Calculated properties

4H-SiC (space group P63mc), Te on C's site, 4H polytype, quasi-cubic (k) C site, charge +2 by HSE06 (remark: from a small supercell, whose images affect the defect strongly) → on-site force constant of Te along the softest direction 25.9 eV/Å², middle eigenvalue of the on-site force-constant matrix of Te 25.9 eV/Å², Te self-force constant along the stiffest principal axis 26.3 eV/Å²